Computed values

We ran LAK on r2SCAN geometries on an O atom (bonded to 1 In, 1 Ga and 2 Zn; to 1 In, 1 Ga and 1 Zn without the defect; 3.32 Å from the defect) at interstitial H (charge -1; as a hydroxyl; nearest metals Zn at 2.4 Å, Ga at 2.4 Å, Ga at 2.5 Å, Ga at 2.6 Å and In at 2.7 Å) in amorphous InGaZnO₄ with a low mass density of 5.53 g cm⁻³ (remark: such values missed their lab check; a learned potential made the glass; metals trap two of the electrons, and in HSE06 such forms are almost never as stable as charge +1; includes a lasting rearrangement of the glass) and found that its oxygen-17 quadrupolar coupling C_Q is -2.57 MHz.